DFT results

HSE06 run on BiCaLi (Pnma) finished: calculated lowest direct bandgap = 1.004 eV
HSE06 run on Mg5Se4Te (I-4m2) finished: calculated lowest direct bandgap = 2.950 eV